DFT results

Q: What does r²SCAN+rVV10 give for a vacancy of Se beside a vacancy of Se in free-standing monolayer PdSe2 (pentagonal) (remark: not checked against measurements)?
A: The binding energy (neutral defects, energy cost of separating the pair) is -0.39 eV.